When Bi6O8Se in R-3 is calculated with LAK, the electron effective mass is 0.52 m_e.
We ran OFR2 on CrN2W2Zr in P4mm and found that its average DOS within approximately ±0.2 eV of the Fermi level is 0.372 states/eV per atom.
When CGe2Si7 in Imm2 is calculated with MACE-MPA-0 (machine-learned potential) (remark: without LO-TO splitting), the highest Γ-point phonon frequency is 493 cm-1.
When zinc-blende aluminum monophosphide is calculated with AM05, the harmonic mean of the directional hole effective masses is 0.347 m_e.
When HfSSe5Sn2 in P3m1 (-1.5% strain applied along the [1-100] axis) is calculated with rev-vdW-DF2, the average volume per atom is 25.3 Å^3/atom.
When MgNi2Te3 in P6322 (-1.6% biaxial strain parallel to (0001)) is calculated with DFT (r2SCAN), the average DOS within approximately ±0.4 eV of the Fermi level is 0.582 states/eV per atom, the total energy per atom referenced to zero strain is 3.649 meV/atom and the ⟨σ∥⟩ (tension positive) is -1.649 GPa.
We ran hybrid DFT (HSE06) on B6CaCrV in Imm2 and found that its average volume per atom is 9.3 Å^3/atom.
We ran HISS on HfSSe7V3 in Cm and found that its computed band gap is 0.00 eV.
When NiO2 (nickel(IV) oxide) in I41/amd is calculated with r2SCAN+rVV10, the average volume per atom is 9.7 Å^3/atom.
We ran MACE-MPA-0 (machine-learned potential) on AgBTi in P-3m1 and found that its second-order elastic constant C44 is 42.33 GPa, its Voigt-Reuss-Hill Poisson ratio ν_VRH is 0.281, its vL (polycrystal) is 5.422 km/s, its polycrystalline shear wave velocity is 2.993 km/s and its Debye temperature (elastic) is 419.8 K.
We ran DFT (r2SCAN) on Co5Zr in F-43m (-2.4% strain applied along the [111] axis) and found that its computed band gap is 0.00 eV.
When BeSnPAs in I212121 is calculated with HSE12s, the computed min. direct gap is 1.430 eV.